Formula  Symmetry  Case  Functional  Remark  Result  measured
Zn₄CdMgSe₆  P3m1, trigonal  -  GGA-PBEsol  -  lowest ω_opt(Γ) (< 0 if imaginary) 25.92 1/cm  -
AlSnZnZr  Pmmm, orthorhombic  -  GGA-PBEsol  -  lowest ω_opt(Γ) (< 0 if imaginary) 120.5 1/cm  -
MgZn7S8  I-42m  -  PET-OMat-S+D3(BJ) (machine-learned potential)  -  lowest ω_opt(Γ) (< 0 if imaginary) 72.26 1/cm  -
Sc₄PSe₃  I4/mmm, tetragonal  -  SevenNet-0 (machine-learned potential)  -  lowest ω_opt(Γ) (< 0 if imaginary) 80.67 1/cm  -
Ni₃Co₃Pd  R3m, rhombohedral  -  SevenNet-0 (machine-learned potential)  -  lowest ω_opt(Γ) (< 0 if imaginary) 45.70 1/cm  -
V₈Ge  I4/mmm, tetragonal  -  GGA-PBEsol  -  lowest ω_opt(Γ) (< 0 if imaginary) 103.0 1/cm  -
layered perovskite Nb₂Ca₂O₇  P2₁, monoclinic  -  GGA-PBEsol  -  lowest ω_opt(Γ) (< 0 if imaginary) 59.50 1/cm; mean electronic dielectric constant ε∞ 4.920; mean long-wavelength refractive index 2.218  refractive index 2.16 (single crystal, middle principal value)
ZnHgCdTe₃  P3m1, trigonal  -  GGA-PBEsol  -  lowest ω_opt(Γ) (< 0 if imaginary) 20.42 1/cm  -
IrHf₂Si₂  C2/m, monoclinic  -  MACE-MPA-0 (machine-learned potential)  -  lowest ω_opt(Γ) (< 0 if imaginary) 73.75 1/cm  -
ZrNiSi3  Cmmm  -  PET-OMat-S (machine-learned potential)  -  lowest ω_opt(Γ) (< 0 if imaginary) 69.72 1/cm  -
Ni₃Fe₇  C2/m, monoclinic  -  EAM (force field)  -  lowest ω_opt(Γ) (< 0 if imaginary) 93.32 1/cm  -
NiIr₂Si₂  P3m1, trigonal  -  PET-OMat-S (machine-learned potential)  -  lowest ω_opt(Γ) (< 0 if imaginary) 43.76 1/cm  -
galena (PbS)  Fm-3m  +1% biaxial strain in the (110) plane, other dimensions held  r²SCAN  -  lowest ω_opt(Γ) (< 0 if imaginary) -28.94 1/cm  -
Be₂CdS₂Se  R3m, rhombohedral  -  GGA-PBEsol  -  lowest ω_opt(Γ) (< 0 if imaginary) 56.59 1/cm  -
RbIrS2  P63/mmc  -  PET-OMat-S (machine-learned potential)  -  lowest ω_opt(Γ) (< 0 if imaginary) 35.32 1/cm  -
ScSrBaSbO₆  R3, rhombohedral  -  MACE-MPA-0 (machine-learned potential)  -  lowest ω_opt(Γ) (< 0 if imaginary) -32.35 1/cm  -
CuTiSc  P4/nmm, tetragonal  -  PET-OMat-S (machine-learned potential)  -  lowest ω_opt(Γ) (< 0 if imaginary) 99.20 1/cm  -
Pb₃PdPt₂LaCa₂  Amm2, orthorhombic  -  PET-OMat-S (machine-learned potential)  -  lowest ω_opt(Γ) (< 0 if imaginary) 58.85 1/cm  -
MnCa₂O₃Br  P4/nmm, tetragonal  -  rVV10  not the ground state  lowest ω_opt(Γ) (< 0 if imaginary) 23.98 1/cm  -
urea (CH₄N₂O)  -  pressure: 6 GPa  LDA  -  lowest ω_opt(Γ) (< 0 if imaginary) -43.56 1/cm  -
W2MoS4Te2  Cm  -  PET-MAD-S 1.6+D3(BJ) (machine-learned potential)  -  lowest ω_opt(Γ) (< 0 if imaginary) 84.75 1/cm  -
K₄F₃Br  Pmmm, orthorhombic  -  SevenNet-l3i5 (machine-learned potential)  -  lowest ω_opt(Γ) (< 0 if imaginary) -53.84 1/cm  -
CoNiSn  P-62m  -  MACE-MPA-0 (machine-learned potential)  -  lowest ω_opt(Γ) (< 0 if imaginary) 52.27 1/cm  -
Hg7O3Cl2  Pbcm  -  CHGNet 0.3.0 (machine-learned potential)  -  lowest ω_opt(Γ) (< 0 if imaginary) -28.86 1/cm  -
Sn₅CoU  P4/mmm, tetragonal  -  PET-OMat-S (machine-learned potential)  -  lowest ω_opt(Γ) (< 0 if imaginary) 53.22 1/cm  -
WTaHf₂S₈  P3m1, trigonal  -  rVV10  -  lowest ω_opt(Γ) (< 0 if imaginary) 18.33 1/cm  -
C₁₆H₂₂O₈  P1̄, triclinic  -  r²SCAN+D3(BJ)  -  lowest ω_opt(Γ) (< 0 if imaginary) 51.38 1/cm  -
C₂Cl₁₆Si₆  P1̄, triclinic  pressure: 3 GPa  HSE06+D3(BJ)  -  lowest ω_opt(Γ) (< 0 if imaginary) 39.28 1/cm  -
C₁₆H₈Br₂As₂O₂  P2₁/c, monoclinic  -  HSE06+D3  doubtful: the cells may differ in a second way, such as a distortion that only some of them made, so their differences needn't come from the stated change  lowest ω_opt(Γ) (< 0 if imaginary) -71.49 1/cm  -
AgPt₄Eu  F4̄3m, cubic  -  GGA-PBEsol  not the ground state  lowest ω_opt(Γ) (< 0 if imaginary) 60.58 1/cm  -
Co₄VSc₃  R3̄m, rhombohedral  -  SevenNet-0 (machine-learned potential)  -  lowest ω_opt(Γ) (< 0 if imaginary) 59.04 1/cm  -
Zn₂AuCaGe  I4mm, tetragonal  -  PET-OMat-S (machine-learned potential)  -  lowest ω_opt(Γ) (< 0 if imaginary) 70.72 1/cm  -